Calculated properties

formula  symmetry  case  theory  remark  result
diamond cubic silicon  -  sulfur–vacancy pair (Vac$_\text{Si}$–S$_\text{Si}$), charge +1, spin 1/2, about Cs symmetry, nucleus: Si with 4 Si at 2.34 to 2.38 Å, 5.91 Å from the atom with the most spin, mean of 2 alike  DD-PBE0 on HSE06 geometries  -  spin-up minus spin-down electron count in the atom's Voronoi cell 0.025 electrons
4H-silicon carbide  -  complex of nitrogen at the carbon position and fluorine at the carbon position (N$_\text{C}$–F$_\text{C}$), 4H polytype, charge +1, spin 1/2, on the hexagonal site of C and the quasi-cubic site of C, about C1 symmetry, nucleus: C with 4 Si at 1.86 to 1.90 Å, 1.86 Å from the atom with the most spin  r²SCAN on HSE06 geometries  this charge is never the stable one  spin-up minus spin-down electron count in the atom's Voronoi cell 0.053 electrons
monoclinic HfO2  P21/c  interstitial Ni, charge +1, spin 1/2, about Ci symmetry, nucleus: Ni with 4 O at 1.98 to 1.99 Å and 2 Hf at 2.47 to 2.48 Å, part of the defect and with the most spin  HSE06  -  spin-up minus spin-down electron count in the atom's Voronoi cell 0.902 electrons; l = 0 projected spin population in the atom's PAW sphere 0.001 electrons; p-projected spin magnetization within the atom's PAW sphere -0.001 electrons; atomic d spin population ρ$_d$ (PAW sphere) 0.921 electrons
beta-silicon nitride  P6$_3$/m, hexagonal  antimony at the nitrogen position (Sb$_\text{N}$), charge -3, spin 1/2, on the N site with 3 Si at a mean 1.74 Å, about C1 symmetry, nucleus: Si with 3 N at 1.78 to 1.84 Å and 1 Sb at 2.49 Å, 2.49 Å from the atom with the most spin  HSE06  this charge is never the stable one  spin-up minus spin-down electron count in the atom's Voronoi cell 0.149 electrons; l = 0 projected spin population in the atom's PAW sphere 0.010 electrons; p-projected spin magnetization within the atom's PAW sphere 0.029 electrons; atomic d spin population ρ$_d$ (PAW sphere) 0.020 electrons
α-quartz silica  -  complex of hydrogen in an interstitial position and gallium at the silicon position (H$_\text{i}$–Ga$_\text{Si}$), charge -1, spin 1/2, about C1 symmetry, nucleus: Si with 4 O at 1.57 to 1.63 Å, 3.23 Å from the atom with the most spin  DD-PBE0 on HSE06 geometries  this charge is never the stable one  spin-up minus spin-down electron count in the atom's Voronoi cell 0.005 electrons